Simulation summary

Compound; Space group; System; Method; Remark; Result; observed
Sc5Co; C2/m; (1 0 0) facet, slab thickness = 5.1 Å; r2SCAN; -; density of electronic states g(E) within roughly 0.2 eV on either side of the Fermi level 1.357 states/eV per atom; -
Ti3SnC; Cmcm; neutral interstitial helium (He_i), supercell size: 30 atoms; r2SCAN+rVV10; -; density of electronic states g(E) within roughly 0.4 eV on either side of the Fermi level 0.597 states/eV per atom; -
Sc4O5; I4/m; neutral oxygen monovacancy (V_O) (5-fold site), supercell size: 36 atoms; r2SCAN+D3(BJ)-ATM; -; density of electronic states g(E) within roughly 0.4 eV on either side of the Fermi level 0.324 states/eV per atom; -
HfNiAl; P-62m; Ag substituting for Ni (6-fold site), 1 in 9; r2SCAN; -; "lattice parameter along the a axis 6.861 Å; c lattice constant 3.462 Å; average nearest-neighbor distance at the 6-coordinate dopant site 2.538 Å; relative change in volume per atom 2.154 %"; -
Hf5Sb3; Fmmm; neutral hafnium monovacancy (V_Hf) (11-fold site), supercell of 32 atoms, under hafnium-rich conditions; r2SCAN+SOC; doubtful: it includes the strain energy of another functional's geometry; formation energy E_f 2.1 eV; -
Ni2AuIn; P4/mmm; copper-for-gold substitution (Cu_Au), substituted fraction x = 1/8; r2SCAN; -; "lattice parameter along the a axis 3.981 Å; c lattice constant 3.582 Å; average nearest-neighbor distance at the 12-coordinate dopant site 2.669 Å; relative change in volume per atom -1.170 %"; -
VSiO3; C2/c; (001) surface, 9.9 Å film; r2SCAN; not the ground state; surface formation energy 1.4 J m-2; -
CrIr3; Pm-3m; V substituting for Cr, 1 in 8; r2SCAN; -; substitution energy E_sub -1.0 eV; -
BaAu2O2; I41/amd; neutral H interstitial, 30-atom cell, from the pure elements; SevenNet-l3i5 (machine-learned potential); -; formation energy E_f 0.1 eV; -
RbMnP; P4/nmm; neutral manganese monovacancy (V_Mn), supercell size: 24 atoms; HSEsol; doubtful: the result may owe much to the strain of another method's geometry; "net μ_spin per cell 18.48 Bohr magnetons; largest local spin magnetic moment μ_spin 3.311 Bohr magnetons"; -
Sr3RuO6; R-3; neutral O vacancy (site 2 of 2), 40-atom cell, from the pure elements; r2SCAN; -; formation energy E_f 1.8 eV; -
Mg8AuAl2; Immm; (001) surface, 21.4 Å film; PBEsol; -; density of electronic states g(E) within roughly 0.2 eV on either side of the Fermi level 0.385 states/eV per atom; -
CrAu8Ag2; P-1; (010) surface, 9.8 Å film; SevenNet-0 (machine-learned potential); not the ground state; surface formation energy 0.8 J m-2; -
ZrTi6Sn4; R-3m; neutral tin interstitial (Sn_i), supercell size: 33 atoms; HISS; -; density of electronic states g(E) within roughly 0.4 eV on either side of the Fermi level 0.594 states/eV per atom; -
BaGaP2O8; C2/m; C substituting for P, 1 in 8; PBEsol; -; substitution energy E_sub 6.1 eV; -
Ca5MgS6; C2/m; (0 1 0) facet, slab thickness = 11.8 Å; MACE-MPA-0 (machine-learned potential); -; surface formation energy 0.9 J m-2; -
KBiSeTe; R3m; (11-20) surface, 6.6 Å film; GAM; -; calculated direct gap Eg,dir 0.968 eV; -
aluminum nitride (AlN); P42/mnm; -; HSE06; -; "calculated largest eigenvalue gap in the neighborhood of the Fermi level 5.217 eV; calculated energy gap between occupied and unoccupied states 5.217 eV"; AlN (hexagonal): band gap = 6.2 eV (300 K, direct)
Mg2IrZn2; C2/c; (0 0 1) facet, slab thickness = 6.6 Å; PET-OMAD-S (machine-learned potential); -; surface formation energy 1.3 J m-2; -
Sr2Ir4InGe3; C222; silicon-for-germanium substitution (Si_Ge) (4-fold site), substituted fraction x = 1/9; LDA; doubtful: it includes the strain energy of another functional's geometry; substitution energy E_sub -0.4 eV; -
CoCu7; P21/m; (0 1 0) facet, slab thickness = 6.2 Å; HSEsol; doubtful: the result may owe much to the strain of another method's geometry; magnetic moment per atom 0.3 μB/atom; -
Rb2GeClI2Br; Immm; -; r2SCAN; -; "hole conductivity effective mass (directional harmonic mean) 0.211 m₀; polycrystalline shear modulus in the Voigt-Reuss-Hill approximation 8.05 GPa; modulus of elasticity (Hill average) 20.86 GPa; Poisson's ratio νH in the Hill approximation 0.296; aggregate compressional wave velocity VP 2.695 km s⁻¹; transverse acoustic velocity vT in polycrystalline form 1.450 km s⁻¹"; -
Fr2TlAlF6; Fm-3m; -; r2SCAN; -; average electron effective mass 1.08 m₀; -
MgSc4PdCu2; R-3m; (11-20) facet, slab thickness = 11.7 Å; HSE06; -; density of electronic states g(E) within roughly 0.2 eV on either side of the Fermi level 0.638 states/eV per atom; -